bare RuAl (110) substrate, surface Ru atom (bonded to 6 Al and 4 Ru, and to Cl and Al of the adsorbate; 0.1 Å above the adsorbate-free surface's top heavy atom) beside intact adsorbed AlMe2Cl, coverage = 1.00/nm2 | PBEsol ΔSCF on r2SCAN+rVV10 geometries (remark: its lab check passed, but had no case like this; at best metastable, as a reacted form is lower) | Ru 3d5/2 CLS relative to the substrate component 0.12 eV